low-density amorphous InGaZnO4 (4.75 g/cm³), O atom (neighbours Ga at 1.87 Å (which has 4 O), In at 2.14 Å (5 O), In at 2.20 Å (4 O); 3.39 Å from the defect) at an O vacancy holding one H (charge 0; as H on metal; the missing O was bonded to 1 In, 1 Ga and 1 Zn; nearest metals Zn at 1.7 Å, Ga at 1.9 Å, In at 2.8 Å, Ga at 3.2 Å and Zn at 3.7 Å) / HSE06 on r2SCAN geometries (remark: not checked against measurements; a learned potential made the glass; it may ionize in a larger cell; this form is never the stable one in HSE06) / contact hyperfine parameter for O-17: -91.0 MHz / principal ¹⁷O hyperfine coupling constant of smallest magnitude: -84.0 MHz / principal value of A(¹⁷O) with the second-largest magnitude: -85.0 MHz / principal value of A(¹⁷O) with the largest magnitude: -105 MHz